[DFT-r2SCAN] W2MnFe in P4/mmm: net moment = 0.88 μB/atom
[DFT-r2SCAN] Li8AlSn in R-3m: density = 1.88 g/cm³, energy above competing phases = 25 meV/atom, cohesive energy = 2.18 eV/atom, states at Fermi level = 0.25 per eV per atom
[PBEsol, quasi-harmonic to first order] RhNbO4 in Imma: mean linear thermal expansion at 300 K by PBEsol = 2.9 10⁻⁶/K, mean linear thermal expansion from 300 to 1000 K by PBEsol = 4.3 10⁻⁶/K, mean Grüneisen parameter at 300 K by PBEsol = 0.61
[DFT-HSE06] corundum-type Ti2O3 in R-3c: density = 4.63 g/cm³; vs observed: density = 4486 kg/m³ (corundum, calculated density)
[DFT-HSE06] CdCN2 in R-3m: calculated band gap = 3.65 eV
[DFT-r2SCAN] V2O5 in I2_13: density = 2.19 g/cm³, cohesive energy = 5.77 eV/atom; vs observed: V2O5 (Pmmn): cohesive energy = 5.68 eV per atom (atomization enthalpy at 298 K, from measured heats, thermochemical cycle); V2O5 (orthorhombic, Pmmn): density = 3.371 g/cm³ (293 K, calculated from X-ray cell)
[DFT-r2SCAN] LuTh2SbO4 in P4/mmm: energy of formation = -3.40 eV/atom
[DFT-PBE] V5Ge3B in P6_3/mcm: density = 6.95 g/cm³, energy above competing phases = -7 meV/atom, cohesive energy = 5.39 eV/atom, states at Fermi level = 0.72 per eV per atom